According to HSE06, Zn<sub>4</sub>SeS<sub>2</sub>Te (Cm) (remark: doubtful: it includes the strain energy of another functional's geometry) has an enthalpy of mixing ΔH<sub>mix</sub> from the Cm end members Zn<sub>4</sub>S<sub>3</sub>Te and Zn<sub>4</sub>Se<sub>3</sub>Te of 7.781 meV per atom.